First-principles data

Within RPBE//rev-vdW-DF2, the reaction Rh(cod)(Cp)* + O* → Rh(cyclo[CH2CH2CHCHCH2CHCHCH])(Cp)* + OH* on Rh(211) (cod: 1,5-cyclooctadiene) (remark: this method puts whole depositions too far uphill) is found to have a reaction energy E_rxn, non-interacting separate adsorbates of -1.56 eV.

The reaction [CH3S]* + MoCl5 → Cl* + [CH3S]MoCl4 at a full inhibitor layer of methanethiol (bound by MeSH → CH3S* + ½ H2; 6.2 per nm²) on clean (100) surface of TiN (surface cell area 1.78 nm²) was studied in optB88-vdW//r2SCAN+rVV10 (remark: not checked against measurements; other bonds change too), where its reaction energy from the separated reactants to the separated products equals -0.30 eV.

Within RPBE//rev-vdW-DF2, the reaction SiH3SiH2SiH2* → SiH2SiH2* + SiH3* on Si-terminated TaSi2(10-12) (remark: not checked against measurements; an adsorbate has partly split) is found to have a reaction energy E_rxn, non-interacting separate adsorbates of -0.74 eV.

Within optB88-vdW//rev-vdW-DF2, the reaction Ru(CF3C(O)CC(CF3)O)* → Ru* + CF3C(O)CC(CF3)O* on Ru(0001) (remark: this method puts whole depositions too far uphill) is found to have a reaction energy E_rxn, non-interacting separate adsorbates of 0.11 eV.